A Ga atom (bonded to 4 O; 3.37 Å from the defect) at an O vacancy holding two H (charge 0; as two H on metals; the missing O was bonded to 2 Ga and 1 Zn; nearest metals Ga at 1.7 Å, Ga at 1.9 Å, Zn at 2.0 Å, Zn at 3.8 Å and In at 3.9 Å) in glassy InGaZnO4 was studied in LAK on r2SCAN geometries (remark: such values missed their lab check; a learned potential made the glass), where its C_Q (e²qQ/h) of ⁷¹Ga equals -8.4 MHz.
Within r²SCAN, a Ga atom (bonded to 5 O; 2.91 Å from the defect) (the lower in coupling of 2 such) at an O vacancy holding two H (charge 0; as two H on metals; the missing O was bonded to 3 Ga; nearest metals Ga at 1.6 Å, Ga at 1.8 Å, Ga at 2.7 Å, Ga at 2.8 Å and Ga at 3.4 Å) in amorphous Ga2O3 (remark: such values missed their lab check; a learned potential made the glass) is found to have a C_Q (e²qQ/h) of ⁷¹Ga of -12.6 MHz and a quadrupolar asymmetry parameter η_Q of 0.65.